First-principles data

formula	space group	functional	modulus of elasticity in shear [GPa]	modulus of elasticity in tension [GPa]	experiment
B2 FeCo	Pm-3m	r2SCAN	119	297	-
ScGa2Al	P4/mmm	r2SCAN	57	140	-
Cs4NiPdSbP3	Amm2, #38	r2SCAN	9	24	-
Ni2Si	Pnma, #62	r2SCAN	72	194	Young's modulus = 160.88 GPa
LaTa3O6	P6322, #182	r2SCAN	97	246	-
Pd6AuSb	Fm-3m	r2SCAN	37	104	-
CaGeTe2	Pm, #6	r²SCAN+rVV10	19	49	-
Cs4K2Ti2O7	P21/c	r2SCAN	15	40	-
CuGaF4	P21/c, #14	r²SCAN+D4	19	48	-
RbTeO3	I4mm, #107	r2SCAN	33	82	-
TaWN	P4/nmm, #129	r2SCAN	191	484	-
Hf2C	R-3m, #166	r²SCAN+D4	56.8	151	-